Calculated properties

compound & functional & result \\
\hline
SrNiF₆ (11-20) deposited on monoclinic Ga₂O₃ (100) & r²SCAN+rVV10 & work of separation 0.380 J/m²; closest atomic contact across the interface 2.30 Å; interfacial dipole energy 0.383 eV \\
CsF (110) deposited on cubic CdS (110), fit 2 & r²SCAN+rVV10 & work of separation 0.712 J/m²; closest atomic contact across the interface 2.27 Å; interfacial dipole energy -2.74 eV \\
WSe₂ (0001) deposited on AgScO₂ (0001) & r²SCAN+rVV10 & work of separation 0.922 J/m²; closest atomic contact across the interface 2.47 Å; interfacial dipole energy 0.0858 eV \\
bcc W (100) deposited on WSi₂ (001), fit 2 & r²SCAN+rVV10 & work of separation 6.12 J/m²; closest atomic contact across the interface 2.66 Å; work function difference (W minus WSi₂) -0.358 eV \\